Relaxed structures from a DFT study of the aqueous oxidation of the Ge-Ge bond of GeH2(GeH3)-GeH3 (a cluster model of germanium) by HO2⁻; 2 further explicit waters, one-step oxidation

They can include metastable forms and fragments. Learned potentials proposed many of the starting structures.

The reactants' complex (3 Ge, 13 H and 4 O atoms, charge -1, singlet), relaxed in B3LYP-D4 in a continuum of water:
20
pbc="F F F"
Ge -0.292 -0.992 1.563
Ge -0.397 -1.452 -0.825
Ge 1.8 -2.079 -1.668
O -0.354 2.936 1.557
O -0.655 2.549 0.175
O -3.033 1.506 0.268
O 1.647 1.94 -0.876
H -1.671 -0.605 2.137
H 0.693 0.158 1.864
H 0.205 -2.243 2.32
H -1.387 -2.614 -1.072
H -0.926 -0.223 -1.591
H 2.837 -0.98 -1.35
H 1.785 -2.296 -3.197
H 2.276 -3.387 -1.002
H -0.043 2.104 1.955
H -2.923 0.638 0.682
H -2.093 1.895 0.237
H 1.787 0.995 -0.718
H 0.744 2.149 -0.46

The products' complex (3 Ge, 13 H and 4 O atoms, charge -1, singlet), relaxed in B3LYP-D4 in a continuum of water:
20
pbc="F F F"
Ge 2.027 -1.818 -0.417
Ge 0.886 -0.641 -2.224
Ge -1.156 -0.399 1.918
O -0.963 0.756 0.587
O -0.839 -0.299 -1.784
O -2.786 2.601 0.318
O 1.312 2.037 0.503
H 1.242 -3.083 -0.015
H 2.179 -0.923 0.828
H 3.436 -2.246 -0.88
H 1.581 0.699 -2.568
H 0.782 -1.501 -3.502
H 0.01 -0.249 2.929
H -2.494 -0.137 2.656
H -1.159 -1.848 1.372
H -0.899 0.104 -0.851
H -3.484 2.205 -0.223
H -2.095 1.866 0.428
H 1.981 1.349 0.378
H 0.438 1.527 0.55
